Simulation summary

formula  space group  system  method  remark  result
Mg-La-Al compound MgLa₂Al₇  #115  -  LDA  -  electronic density of states near the Fermi level (within about 0.4 eV) 0.474 states/eV per atom
Zr-Ag-In compound ZrAgIn₂  #123  -  r2SCAN  -  electronic density of states near the Fermi level (within about 0.4 eV) 0.365 states/eV per atom
Hf3Si2  P4/mbm  -  PBEsol  -  electronic density of states near the Fermi level (within about 0.4 eV) 0.641 states/eV per atom
ScIrCoIn  F-43m  -  r2SCAN+SOC  -  electronic density of states near the Fermi level (within about 0.4 eV) 0.399 states/eV per atom
lanthanum yttrium arsenide LaY₅As₆  #12  -  HSE06  -  electronic density of states near the Fermi level (within about 0.4 eV) 0.064 states/eV per atom
AlB2-type B₂Sc  -  Ga substituting for Sc, 12.5% Ga doping  HISS  -  electronic density of states near the Fermi level (within about 0.4 eV) 0.213 states/eV per atom
face-centered cubic Rh  -  substitutional Al dopant, 1 of 27 replaced  PBEsol  -  electronic density of states near the Fermi level (within about 0.4 eV) 1.322 states/eV per atom
Ag3AsO4  P-43n  Ni substituting for As, 1 in 4  rMS-RPBEl  -  electronic density of states near the Fermi level (within about 0.4 eV) 0.377 states/eV per atom; spin polarization P close to the Fermi level -24.61 %; net spin magnetic moment per cell 5.011 Bohr magnetons; largest local spin magnetic moment μ_spin 1.876 Bohr magnetons
CrAg3S4  I-42m  Sb substituting for S, 1 in 16  r2SCAN  -  electronic density of states near the Fermi level (within about 0.4 eV) 0.375 states/eV per atom; spin polarization P close to the Fermi level 43.49 %; net spin magnetic moment per cell 5.092 Bohr magnetons; largest local spin magnetic moment μ_spin 1.881 Bohr magnetons
Pt-Ag compound Pt₂Ag₃  #166  Cd substituting for Ag (next to 6 Ag and 6 Pt), 1 of 21 replaced  BEEF-vdW  -  electronic density of states near the Fermi level (within about 0.4 eV) 0.399 states/eV per atom
Ba-Cu-Ga compound BaCu₂Ga₅  #12  -  HSE06  -  electronic density of states near the Fermi level (within about 0.4 eV) 0.273 states/eV per atom
rock-salt CZr  -  Na substituting for Zr, 1 of 16 replaced  SCAN+rVV10  -  electronic density of states near the Fermi level (within about 0.4 eV) 0.263 states/eV per atom
La-Ru compound La₃Ru  #62  Pt substituting for Ru, 1 of 8 replaced  TASK  -  electronic density of states near the Fermi level (within about 0.4 eV) 0.965 states/eV per atom
Ru2Co5Cu5  P3m1  Au substituting for Co (site 5 of 5), 20% Au  HSE12s  -  electronic density of states near the Fermi level (within about 0.4 eV) 0.331 states/eV per atom; spin polarization P close to the Fermi level -24.76 %; net spin magnetic moment per cell 11.72 Bohr magnetons; largest local spin magnetic moment μ_spin 2.394 Bohr magnetons
Ti-Mo-Al-Ni compound Ti₂MoAl₈Ni  #156  -  PBEsol  -  electronic density of states near the Fermi level (within about 0.4 eV) 0.593 states/eV per atom
lanthanum ruthenium telluride La₃RuTe  #12  Br substituting for Te, 1 of 6 replaced  r2SCAN+rVV10+SOC  doubtful: the cells may differ in a second way, such as a distortion that only some of them made, so their differences needn't come from the stated change  electronic density of states near the Fermi level (within about 0.4 eV) 0.690 states/eV per atom